Calculated properties

isolated slab with 8 metal-atom layers built from bulk P21/c HfO2 in the (110) orientation, NH groups replacing surface oxygen one for one, 3 per 38 Å² on each face by HSE06 on r2SCAN+rVV10 geometries (remark: not checked against measurements) -> surface energy per unit area (mean of both faces, relative to the crystal and free NH3 and H2O at 0 K) 2.92 J/m², relative energy (references: monoclinic P21/c bulk, free NH3 and free H2O, 0 K) 862.3 meV per cation, energy of reaction of the bare film with NH3 to release H2O, per O replaced by NH (exothermic if negative) 1.110 eV
isolated slab with 5 metal-atom layers built from bulk P21/c Hf0.5Zr0.5O2 in the (111) orientation, interleaved Hf and Zr planes, top and bottom surfaces each with 1 H2O adsorbed per 49 Å² cell by LDA on r2SCAN+rVV10 geometries (remark: the same calculation in r2SCAN+rVV10 missed its lab check) -> surface energy per unit area (mean of both faces, relative to the crystal and free H2O at 0 K) 0.91 J/m², average adsorption energy E_ads per H2O molecule, referenced to the clean slab (negative if favourable) -2.054 eV